Simulation summary

Hf4S in P2/c, (001)-oriented surface, 11.4 Å thick film
functional: rMS-RPBEl
DOS near E_F (about ±0.2 eV): 0.988 states/eV per atom

Sc6IrSb2 in P-62m, (10-10) surface, 13.2 Å film
functional: DFT-HSE06
DOS near E_F (about ±0.2 eV): 0.746 states/eV per atom

Ti2CoIn in C2/m
functional: DFT-r2SCAN
DOS near E_F (about ±0.2 eV): 0.812 states/eV per atom

Ga2AgSc2 in P4/mbm, (100)-oriented surface, 10.1 Å thick film
functional: optB88-vdW
DOS near E_F (about ±0.2 eV): 0.967 states/eV per atom

Ta5Ru3 in P4/mmm, (110) surface, 4.5 Å film
functional: DFT-HSE06
remark: doubtful
DOS near E_F (about ±0.2 eV): 0.806 states/eV per atom

Mg4LaIr2 in P42/mnm, (100) surface, 8.4 Å film
functional: vdW-DF
DOS near E_F (about ±0.2 eV): 0.324 states/eV per atom

GaInBSb3 in Imm2, (100)-oriented surface, 6.2 Å thick film
functional: DFT-r2SCAN
DOS near E_F (about ±0.2 eV): 0.189 states/eV per atom

Mo2Ta5 in I4/mmm, (101)-oriented surface, 9.6 Å thick film
functional: DFT-HSE06
DOS near E_F (about ±0.2 eV): 0.605 states/eV per atom

Y5Ru4Ni in P4/mmm
functional: optB86b-vdW
DOS near E_F (about ±0.2 eV): 0.583 states/eV per atom

TiTa2W8 in C2/m, (001) surface, 13.7 Å film
functional: DFT-PBEsol
DOS near E_F (about ±0.2 eV): 0.774 states/eV per atom

RuLiO3 in R3c, (11-20)-oriented surface, 7.5 Å thick film
functional: DFT-r2SCAN
DOS near E_F (about ±0.2 eV): 0.497 states/eV per atom

RhMg2Sr in R3m, (11-20)-oriented surface, 4.6 Å thick film
functional: HISS
DOS near E_F (about ±0.2 eV): 0.417 states/eV per atom